Calculated properties

β-Si3N4 in No. 176, B(i) center, charge +1, no free-carrier scattering, averaged over directions by PBEsol (partly with r2SCAN force constants) + T-matrix and Boltzmann transport (remark: the same calculation in r2SCAN missed its lab check on dopants that give free carriers; the defect's scattering is probably a little low; this method makes the pure crystal's conductivity far too high) => κ_lat(300 K) at a defect concentration of 1×10¹⁷ cm⁻³ 163 W/m·K, lattice thermal conductivity at 300 K for a defect concentration of 1 × 10¹⁸ cm⁻³ 160 W/m·K, lattice thermal conductivity at 300 K for a defect concentration of 1 × 10¹⁹ cm⁻³ 143 W/m·K, k_ph (300 K, defect conc. 1e20 cm⁻³) 84.9 W/m·K, lattice thermal conductivity κ_L (300 K, 1e21 defects/cm³) 34.5 W/m·K